First-principles data

| Compound | Space group | Case | Functional | Remark | Result |
|---|---|---|---|---|---|
| RhSi | Pnma | Be on Si's site, rich limits set by the pure elements or spontaneous vacancies, ignoring other compounds | optB86b-vdW on r²SCAN geometries | not checked against measurements | solution energy of Be under Rh-rich conditions, relative to bulk Be -0.49 eV; solution energy of Be under Si-rich conditions, relative to bulk Be 1.08 eV |
| niobium nitride | P-6m2 | Sb_Nb center, chemical potentials bounded by the elemental phases or spontaneous vacancy formation, competing compounds not considered | PBEsol on r²SCAN geometries | not checked against measurements | solution energy of Sb under Nb-rich conditions, relative to bulk Sb 5.35 eV; solution energy of Sb under N-rich conditions, relative to bulk Sb 2.69 eV |
| an extra Ni atom in amorphous Si2N2O | - | charge -1, Fermi level at mid-gap, mean over cells' lowest sites | HSE06 on r²SCAN geometries | not checked against measurements; a learned potential made the glass; the guest binds to a flaw of the glass in some cells; this method may prefer other sites | solution energy referenced to the isolated Ni atom -1.59 eV |
| hafnium diboride | P6/mmm | carbon trapped by the hafnium vacancy, C coordinated by 3 B, host B off-site, including the vacancy formation energy, C supplied by CH4 with H2 given off, μ_Hf of elemental Hf | RPBE on rescaled r²SCAN geometries | not checked against measurements | energy of solution ΔE_sol (ZPE not included) 9.73 eV; dissolution energy with r2SCAN zero-point correction 9.19 eV |
| Ta4N5 | I4/m | Mn_Ta center | PBEsol on r²SCAN geometries | not checked against measurements | Mn impurity formation energy, referenced to bulk Mn and bulk Ta 2.57 eV |
| iridium oxide | P4_2/mnm | Zn_i center | RPBE on r²SCAN geometries | not checked against measurements | E_sol(Zn) vs. bulk Zn 2.23 eV |
| extra germanium atom in sp² amorphous BN | - | total charge +1, EF halfway between the band edges, sample mean over cells with the metal at each cell's lowest-energy site | r²SCAN+rVV10 on r²SCAN geometries | not checked against measurements; the glass is a bond-switching model; the guest binds to a flaw of the glass in some cells; the glass settled further in some cells | solution energy with bulk germanium as the reference state 0.73 eV; solution energy referenced to the isolated Ge atom -3.33 eV |
| V2AlC | P63/mmc | In on Al's site | DFT (r2SCAN) | not checked against measurements | In impurity formation energy, referenced to bulk In and bulk Al 0.84 eV |
| dimolybdenum carbide | Pbcn | Sn_C center | RPBE on r²SCAN geometries | not checked against measurements | solution energy of Sn relative to bulk Sn and diamond 7.41 eV |
| one excess Ag atom in hydrogenated a-SiN at 20 at.% H | - | total charge +2, EF halfway between the band edges, sample mean over cells with the metal at each cell's lowest-energy site | DFT (r2SCAN) | not checked against measurements; the glass is a bond-switching model; charge or spin leaves the guest in some cells; the glass settled further in some cells; the guest binds to a flaw of the glass in some cells | solution energy with bulk silver as the reference state 4.21 eV; solution energy referenced to the isolated Ag atom 1.34 eV |
| tungsten carbide | P-6m2 | Au_C center | DFT (r2SCAN) | not checked against measurements | solution energy of Au relative to bulk Au and diamond 9.97 eV |
| single interstitial Be atom in a-MoN | - | largest interstitial voids as initial sites, relaxed, arithmetic mean over sites | RPBE on r²SCAN geometries | not checked against measurements; a learned potential made the glass; an estimate, as the glass settled further at some sites | solution energy with bulk beryllium as the reference state -0.45 eV |
| Pd2Si | P-62m | Ag on Pd's site, the lowest of the inequivalent sites, rich limits set by the pure elements or spontaneous vacancies, ignoring other compounds | PBEsol on r²SCAN geometries | not checked against measurements | solution energy of Ag under Pd-rich conditions, relative to bulk Ag 0.96 eV; solution energy of Ag under Si-rich conditions, relative to bulk Ag -0.19 eV |
| single interstitial B atom in a-MoN | - | largest interstitial voids as initial sites, relaxed, arithmetic mean over sites | DFT (r2SCAN) | not checked against measurements; a learned potential made the glass; an estimate, as the glass settled further at some sites | solution energy with bulk boron as the reference state -0.36 eV |
| single interstitial Rh atom in a-SrTiO3 | - | total charge +3, EF halfway between the band edges, sample mean over cells with the metal at each cell's lowest-energy site | PBEsol on r²SCAN geometries | not checked against measurements; a learned potential made the glass | solution energy with bulk rhodium as the reference state 2.17 eV; solution energy referenced to the isolated Rh atom -4.51 eV |
| niobium disilicide | P6_222 | Ru_Si center, chemical potentials bounded by the elemental phases or spontaneous vacancy formation, competing compounds not considered | optB86b-vdW on r²SCAN geometries | not checked against measurements | solution energy of Ru under Nb-rich conditions, relative to bulk Ru 1.04 eV; solution energy of Ru under Si-rich conditions, relative to bulk Ru 1.84 eV |